Calculated properties

A Ga atom (bonded to 4 O; 3.28 Å from the defect) at an O vacancy holding one H (charge +1; as H on metal; the missing O was bonded to 2 In and 1 Ga; nearest metals Ga at 1.8 Å, In at 2.3 Å, In at 2.7 Å, Zn at 3.2 Å and In at 3.5 Å) in a-InGaZnO4 (low density, 4.75 g/cc) was studied in r²SCAN (remark: not checked against measurements; a learned potential made the glass; without the cell's charged background, about 0.2 eV higher per unit of positive charge; with the core hole its sign may differ), where its initial-state Ga 1s core-level binding energy shift relative to the Ga average in the defect-free film equals 0.58 eV and its Ga 1s binding energy shift in the initial-state approximation, relative to the same atom without the defect equals 0.21 eV.